Computed values

Mg-Si co-doped wurtzite GaN with 16.7% Mg and 16.7% Si on the cation sites, (0001)-oriented film at 0% biaxial strain, single Ga32Mg8Si8N48 special quasirandom structure, lowest unconstrained polarization-switching path found for 48 formula units by DFT (PBEsol) (remark: not checked against measurements) -> energy barrier for polarization reversal 93.9 meV per formula unit